Ga4Al2P3As3 in Pm, +1.2% uniaxial strain along [100] | r²SCAN | theoretical band gap: 1.46 eV